Calculated properties

[DFT-r2SCAN] zinc blende GaN with Li on 12.5% of the cation sites and Hf on 25% of the cation sites, stress-free, one quasi-random Ga30Hf12Li6N48 cell (remark: not checked against measurements): unit-cell parameter a = 4.626 Å
[PBE0-D3(BJ)//ωB97X-D3(BJ)] the gas-phase ligand exchange RhF6 + In(CH3)3 → Rh(CH3)F5 + In(CH3)2F (remark: not checked against measurements; a species has a lower, rearranged form; a species is a high-lying quartet, not what would really form): ΔrH(298 K) = -182.4 kJ/mol
[TASK on r2SCAN+rVV10 geometries] 2H-WSe2 (P63/mmc) with a substitutional F_Se density of 6.7×10²⁰ cm⁻³ (2.08% of the Se sublattice), bulk layered crystal, periodic array of neutral dopants, at the undoped r2SCAN+rVV10 lattice, site symmetry m, no spin-orbit coupling (remark: not checked against measurements; another form is close in energy, and other methods may prefer it): calculated mean height above the valence band edge of the majority-spin impurity band in the forbidden gap = 0.37 eV, calculated lower edge of the spin-up (majority) impurity band in the bandgap relative to EV = 0.34 eV, calculated highest energy of the dopant-induced gap band in the majority spin channel with respect to the VBM = 0.39 eV, occupation of the spin-up (majority) impurity band in the bandgap = 100 %, degree of localisation on F of the majority-spin impurity band in the gap = 6 %, weight on the first coordination shell of F of the majority-spin impurity band (IB) within the bandgap = 63 %
[rev-vdW-DF2] N in-diffusion at Al/Ru-terminated RuAl(110), 1.3 N atoms/nm², from its most stable site up to 2.15 Å deep to that 2.15 to 4.3 Å deep (remark: not checked against measurements): energy barrier for the entire pathway, neglecting zero-point vibrational energy = 1.45 eV, ZPE correction to the activation energy = -0.03 eV, attempt frequency ν0 (T = 300 °C) = 8.9e+12 s⁻¹
[r2SCAN+rVV10//rev-vdW-DF2] decomposition of SiH3Cl* to SiH3* + Cl* over silicon-terminated tetragonal MoSi2(112) with preadsorbed fluorine (16.9 atoms/nm²), 1.24 nm² cell (remark: not checked against measurements; the surface itself rearranges; the layer rearranges into a higher form than its reference, and a lower one may exist; the layer has a lower arrangement that the search missed; may include a further rebuilding of the surface): ΔE_rxn (species adsorbed separately) = 1.11 eV
[DFT-PBEsol] diffusion of the pair of substitutional Sb and a vacancy on Si sites along the coincidence interface of tetragonal WSi2(110) with Ti-terminated TiN(111), matched at 4:9 surface cells, rotated by 0.2°, TiN strained by 1.2% and 0.4% (remark: the same calculation in r2SCAN missed its lab check; an idealized interface): defect segregation energy with respect to bulk WSi2 (negative = bound) = -1.08 eV
[PBEsol on r2SCAN geometries] Bi atom inserted into amorphous La2O3, mean over cells' lowest sites (remark: not checked against measurements; a learned potential made the glass; this method may prefer other sites; charge or spin leaves the guest in some cells; a charge between them is left out, as it didn't stay on the guest): (+5/+3) CTL above the VBM = 0.10 eV
[HSE06 (partly with r2SCAN force constants) + T-matrix and Boltzmann transport] 4H-SiC (space group P63mc), Mn on Si's site, 4H polytype, quasi-cubic (k) Si site, charge -1, 4 unpaired electrons, no free-carrier scattering, 1e20 defects/cm³, averaged over directions (remark: the same calculation in r2SCAN missed its lab check on dopants that give free carriers; the defect's scattering is probably a little low; leaves out scattering by the defect's spin or reorientation; rough, as its electronic state depends on the k-points): kL (T = 200 K) = 290 W m-1 K-1, kL (T = 400 K) = 133 W m-1 K-1, kL (T = 600 K) = 92.1 W m-1 K-1
[r2SCAN ΔSCF on r2SCAN+rVV10 geometries] TiN(100) (clean surface), surface Ti atom (bonded to 5 N, and to Si of the adsorbate; level with the adsorbate-free surface's top heavy atom) beside the adsorbed product of the step SiH2I2 → SiH2I* + I*, coverage 0.86 per nm² (remark: its lab check passed, but had no case like this; the program warned about the relaxation's electronic state; the product may have lower forms): Ti 2p3/2 CLS relative to the substrate component = 0.13 eV, initial-state component of the Ti 2p3/2 binding energy shift with respect to the substrate line = 0.11 eV, Ti 2p3/2 final-state shift vs. the substrate line = 0.02 eV
[r2SCAN+rVV10] hydroxylated α-cristobalite SiO2(101) (single silanols, 4.9 OH/nm²), band of the bend of OH bonded to C and Hf (the lower in wavenumber of 2 such; one mode per cell) at the reacting site after the step O-HfCl3* + glycol → O-HfCl2(OCH2CH2OH)* + HCl (earlier: HfCl4 binds at O-H and loses Cl as HCl), 1.6 nm² cell (remark: such values missed their lab check in r2SCAN+rVV10; the product may have lower forms; less sure, as it couples to atoms that were held): ν̃_harm = 442 cm⁻¹
[DFT-r2SCAN] W (space group Pm-3n), A15 structure, in shear on (001) along [110], other stresses relaxed: lowest phonon frequency at 17.5% shear strain (small-supercell wavevectors, translational modes excluded, negative if imaginary) = 2.50 THz, lowest phonon frequency at 24.5% shear strain (small-supercell wavevectors, translational modes excluded, negative if imaginary) = 1.14 THz
[harmonic transition-state theory on RPBE//rev-vdW-DF2] surface reaction AlH(CH3)2(ads) → Al(CH3)2(ads) + H(ads) on Al/Sc-terminated Al3Sc(111) initially covered with 5.2 I adatoms per nm², 1.16 nm² cell (remark: any barrier to entering the layer is left out): log10 of the reactive sticking coefficient at 300 °C, neglecting site blocking by the layer = -5.2
[LAK] substitutional F on the O site in the TiN(111)/m-HfO2(001)/TiN(111) metal–insulator–metal stack, 8.4 Å from the electrode's outer plane at interface 1, in the monoclinic HfO2, at a site bonded to 3 Hf, 6.3×10¹³ per cm² (remark: one site in one model; not checked against measurements): E_f(EF,electrode) relative to molecular F2 and molecular O2 = 0.80 eV
[harmonic transition-state theory on optB88-vdW//rev-vdW-DF2] the reaction CH3CH(CH3)OH* → CH3CH(CH2)OH* + H* on Mo(110) precovered with 10.7 O per nm², 1.12 nm² cell (remark: the same calculation in rev-vdW-DF2 missed its lab check on clean surfaces' barriers; the layer has a lower arrangement that the search missed; the barrier may be too high, as the path starts above the reactants' lowest state; may be too fast, as any rise to the separated fragments isn't counted): log10 kf(200 °C) in s⁻¹ = -2.9, log10 kf(300 °C) in s⁻¹ = -0.3, log10 kf(400 °C) in s⁻¹ = 1.5
[DD-PBE0 on HSE06 geometries] zinc-blende Si0.5Ge0.5 (space group F-43m), P_Ge–P_Si complex, an ordered alloy, charge +1, spin 1/2, about C3v symmetry, nucleus: Si with 1 P at 2.30 Å and 3 Ge at 2.40 to 2.42 Å, 4.03 Å from the atom with the most spin, mean of 3 alike: spin density integrated over the atom's Voronoi cell = 0.021 electrons
[RPBE//rev-vdW-DF2] dissociation of adsorbed SiHCl3 into SiHCl2* and Cl* on the Co/Si-terminated (100) surface of CoSi at a Cl precoverage of 8.5 nm⁻², 1.17 nm² cell (remark: not checked against measurements; the surface itself rearranges; the layer rearranges into a higher form than its reference, and a lower one may exist): ΔE_rxn (species adsorbed separately) = 3.57 eV